First-principles data

1. a single Pt adatom on bare monoclinic HfO2(-111): transition-state theory on rev-vdW-DF2 with r²SCAN+rVV10's prefactor (remark: the same calculation in r2SCAN+rVV10 missed its lab check on barriers; the adatom is metastable, as it's lower once it enters or rearranges the surface) jump rate per path along the easiest diffusion direction at 25 °C 2.6 s⁻¹, jump rate per path along the easiest diffusion direction at 100 °C 830 s⁻¹, jump rate per path along the easiest diffusion direction at 250 °C 590000 s⁻¹, jump rate per path along the easiest diffusion direction at 400 °C 2.3e+07 s⁻¹
2. hydroxylated α-Al2O3(0001), with 15.3 bridging OH per nm², reaction O-H* + TiI4 → O-TiI3* + HI (first ligand exchange), 1.37 nm² cell: HSE06-D3(BJ)//r²SCAN+rVV10 (remark: r2SCAN+rVV10 missed its lab check on barriers; a higher saddle may lie on the way) barrier height ΔE‡ referenced to the adsorbed reactant state 1.71 eV, relative energy of the TS (separated reactants = 0) -0.59 eV, barrier for the reverse step from an intermediate 1.56 eV, effective activation barrier E<sub>eff</sub> (maximum height of any state above any preceding state, desorption included) 1.71 eV
3. diamond-cubic Ge (Fd-3m), Bi on Ge's site next to S on Ge's site, at the measured lattice, charge 0, spin 1/2, about Cs symmetry, nucleus: Ge with 4 Ge at 2.44 to 2.45 Å, 2.44 Å from the atom with the most spin, mean of 2 alike: HSE06 (remark: this charge is never the stable one; sensitive to the k-mesh) integrated spin magnetization in the atom's Voronoi volume 0.064 electrons, net s-electron spin within the atom's projector augmented-wave sphere 0.006 electrons, p-orbital spin population in the atom's PAW sphere 0.020 electrons, integrated d spin density inside the atomic PAW sphere 0.004 electrons
4. polar orthorhombic HfO<sub>2</sub> (space group 29) with a cation-site Ce fraction of 12.5%, (001) growth plane, -2% biaxial strain, disorder represented by a single quasi-random Hf<sub>28</sub>Ce<sub>4</sub>O<sub>64</sub> supercell: r²SCAN+rVV10 cell volume divided by the number of cation sites 33.25 Å^3, average polar distortion amplitude per anion, measured from the fluorite positions 0.277 Å, in-plane film stress, averaged over the two in-plane directions (tensile > 0) -9.6 GPa
5. amorphous InGaZnO_x (In/Ga/Zn molar ratio 4/1/1), Ga atom (with a share of the trapped electrons; neighbours O at 1.86, 1.88 and 2.00 Å; nearest metal Zn at 2.44 Å; 4.07 Å from the defect) at interstitial H (charge -1; as a hydroxyl; nearest metals Zn at 2.4 Å, In at 2.7 Å, In at 3.1 Å, Ga at 3.1 Å and Ga at 3.2 Å): LAK on r²SCAN geometries (remark: such values missed their lab check; a learned potential made the glass; it may ionize in a larger cell; metals trap two of the electrons, and in HSE06 such forms are almost never as stable as charge +1; includes a lasting rearrangement of the glass) nuclear quadrupole coupling constant C_Q of ⁷¹Ga 22.8 MHz, quadrupolar asymmetry parameter η<sub>Q</sub> 0.21
6. N,F-codoped polar orthorhombic HfO<sub>2</sub> (Pca2_1) with N on 3.12% and F on 3.12% of the anion sites, stress-free Hf<sub>32</sub>O<sub>60</sub>N<sub>2</sub>F<sub>2</sub> supercell, uniform polarization switching with interchange of the polar and nonpolar layers: PBEsol (remark: not checked against measurements) energy of the switched state relative to the initial state, with the dopant sites unchanged 52.7 meV per formula unit, ½ΔP on switching, c-axis component 50.9 μC/cm2
7. amorphous InGaZnO4 of low density (5.24 g/cm³), O atom (bonded to 2 In and 2 Zn; 3.53 Å from the defect) at an O vacancy with one H 2.3 Å away (charge +1; as H on metal; the missing O was bonded to 1 In, 1 Ga and 1 Zn; the metals nearest to the vacant site are In at 2.1 Å, Zn at 2.4 Å, Ga at 3.3 Å, In at 3.5 Å and Zn at 3.7 Å): r2SCAN (remark: not checked against measurements; a learned potential made the glass; includes a lasting rearrangement of the glass; without the cell's charged background, about 0.2 eV higher per unit of positive charge; with the core hole its sign may differ) initial-state O 1s core-level binding energy shift relative to the O average in the defect-free film -0.11 eV, initial-state O 1s core-level shift (CLS) from the same atom's binding energy in the pristine structure -0.57 eV
8. H loss from C<sub>6</sub>H<sub>6</sub>* to give H* and cyclic CCHCHCHCHCH* on Ir(100): rev-vdW-DF2 (remark: not checked against measurements) energy of reaction with all species adsorbed separately 0.66 eV
9. 3C-SiC (F-43m), P on Si's site next to a vacancy of Si, 3C polytype, charge -1, spin 1, about Cs symmetry, nucleus: Si with 4 C at 1.83 to 1.91 Å, 3.66 Å from the atom with the most spin, mean of 2 alike: r²SCAN on HSE06 geometries integrated spin magnetization in the atom's Voronoi volume 0.007 electrons
10. chlorine-passivated Si<sub>0.5</sub>Ge<sub>0.5</sub>(100)-2×1 surface (one Cl on each dimer atom), Mo atom (in Cl2MoO2; bonded to 2 O and 2 Cl, and to Cl of the surface) of reacted MoO2Cl2 (turned into Cl3MoO2 (with Cl from the slab, on Si)), 0.82 nm⁻² coverage: PBEsol ΔSCF on r²SCAN+rVV10 geometries (remark: its lab check passed, but had no case like this; one random arrangement of the alloy; its calibration, in a metal, may not carry over; other products may be lower; less sure, as electrons probably drifted into a level that the hole pulls down; functionals disagree widely; less sure for a transition metal in a compound) Mo 3d5/2 BE (vs. E<sub>vac</sub> of the adsorbate-free surface, one-point calibration to experiment) 236.55 eV
11. rutile TiO<sub>2</sub>, Ti-site Cr (Cr<sub>Ti</sub>), charge +1, spin 1/2, about C1 symmetry, nucleus: O with 1 Cr at 1.91 Å and 2 Ti at 1.96 to 1.99 Å, 1.91 Å from the atom with the most spin: HSE06 ¹⁷O A-tensor eigenvalue of smallest magnitude 6.06 MHz, ¹⁷O HFC principal value A<sub>ii</sub> (second largest in magnitude) -6.68 MHz, largest-magnitude principal value of the ¹⁷O hyperfine tensor 12.6 MHz, core contribution to the ¹⁷O Fermi contact term -1.27 MHz
12. GaAs, N–Ga defect pair (N<sub>As</sub>–Ga<sub>As</sub>), charge -1, Cs symmetry, local vibrational mode: the 2nd highest of 3: PBEsol at r²SCAN's lattice (remark: the cell may be too small) harmonic frequency calculated in the 64-atom host supercell with one k-point 437 cm⁻¹